Formula; Symmetry; System; Method; Remark; Result
Si-I; -; Ga_Si-Cu_i complex, charge 0, atom: Cu with 1 Ga at 2.39 Å and 9 Si at 2.47 to 2.81 Å, part of the defect; r²SCAN ΔSCF; "such values missed their lab check, which had only other elements; one k-point can split like atoms by about 0.3 eV"; "core-level Cu 2p binding-energy shift (relative to interstitial Cu at charge +1) -0.60 eV; initial-state part of the Cu 2p shift (relative to interstitial Cu at charge +1) -0.61 eV; final-state (screening) part of the Cu 2p shift (relative to interstitial Cu at charge +1) 0.01 eV"
cuprite Cu2O; -; Cl_O-v_O complex, charge -1, atom: Cu with 1 Cl at 2.15 Å and 5 Cu at 2.34 to 2.65 Å, part of the defect; PBEsol ΔSCF on r²SCAN geometries; such values missed their lab check, which had only other elements; core-level Cu 2p binding-energy shift (relative to the perfect crystal) -0.33 eV
zinc-blende GaAs; -; point defect Cu_i, charge +1, atom: Cu with 4 As at 2.50 to 2.51 Å and 6 Ga at 2.87 to 2.89 Å, part of the defect; r²SCAN ΔSCF; "such values missed their lab check, which had only other elements; one k-point can split like atoms by about 0.3 eV"; "core-level Cu 2p binding-energy shift (relative to Cu on Ga's site at charge -2) 1.71 eV; initial-state part of the Cu 2p shift (relative to Cu on Ga's site at charge -2) 1.17 eV; final-state (screening) part of the Cu 2p shift (relative to Cu on Ga's site at charge -2) 0.54 eV"
α-Al2O3; R-3c; interstitial Cu, charge +1, atom: Cu with 6 O at 2.06 Å and 2 Al at 2.18 to 2.19 Å, part of the defect; HSE06 ΔSCF on r²SCAN geometries; such values missed their lab check, which had only other elements; core-level Cu 2p binding-energy shift (relative to Cu on Al's site at charge -2) 2.84 eV
low quartz (SiO2); -; N_O-Cu_i complex, charge 0, atom: Cu with 1 N at 1.84 Å and 1 O at 1.91 Å, part of the defect; r²SCAN ΔSCF; such values missed their lab check, which had only other elements; "core-level Cu 2p binding-energy shift (relative to interstitial Cu at charge +1) -1.24 eV; initial-state part of the Cu 2p shift (relative to interstitial Cu at charge +1) -0.82 eV; final-state (screening) part of the Cu 2p shift (relative to interstitial Cu at charge +1) -0.42 eV"